Computed values

According to DFT-PBEsol, KNaAu2S2 (Amm2) has a mean electron mass of 0.43 m_e.